Simulation summary

| Compound | Case | Method | Remark | Result |
|---|---|---|---|---|
| second transition state in the aqueous cleavage of the Ge-Ge bond of Ge(GeH3)(SiH3)(OH)-GeH3 (a cluster model of SiGe) by OH⁻ | 3 further explicit waters, etchant at 1 mol/L, associative path; at this point: Ge-Ge breaks | B3LYP-D4/C-PCM | - | Ge–Ge_LG distance (LG: leaving group) 2.804 Å; imaginary frequency magnitude 68 cm⁻¹ |
| unsupported 6-cation-layer HfO2 (100) slab cleaved from the antipolar Pbca phase | Miller indices based on a 10.0 × 5.2 × 5.0 Å unit cell, relaxed in-plane lattice constants, areas taken before relaxation, unpassivated | HSE06 on r²SCAN+rVV10 geometries | this method missed its lab check; the k-mesh can miss a band edge | IE from the bulk valence band edge (two-face mean) 8.82 eV |
| thiophene adsorbed on amorphous SiO2 with 4.1 F per nm² | coverage 0.69 per nm², intact | r²SCAN+rVV10 | one small patch, and a learned potential made the glass; the surface is metastable, as it has a lower form | total Bader charge summed over the adsorbate atoms, net of nuclear charge 0.04 e; adsorption-induced change in vacuum level, ΔE_vac -0.07 eV |
| reaction AlH(N(CH3)2)2* → AlH(N(CH3)2)* + N(CH3)2* on Al-terminated Al3Ta(110) | - | optB88-vdW//rev-vdW-DF2 | this method puts whole depositions too far uphill | ΔEr (each adsorbed species calculated separately) 0.51 eV |